Within PET-OMAD-S (machine-learned potential), michenerite (PdBiTe) is found to have a ΔEf of -0.36 eV per atom.
The (010) surface of Pd2In (Pnma) (4.2 Å film) was studied in DFT-HSE06, where its calculated energy band gap equals 0.00 eV.
As on the S site (site 1 of 3) in TiPt4S3Se7 (P3m1) (1 out of 9) was studied in DFT-r2SCAN, where its density of states N(E) averaged over approximately EF ± 0.4 eV equals 0.200 states/eV per atom.
Within DFT-r2SCAN, TaSi2C3 (I-4m2) is found to have a density of states N(E) averaged over approximately EF ± 0.2 eV of 0.364 states/eV per atom.